LaPtAl3 [I4mm] by r2SCAN -> compression modulus 98 GPa
cubic IrAsSe [#198] by r2SCAN+rVV10 -> compression modulus 174 GPa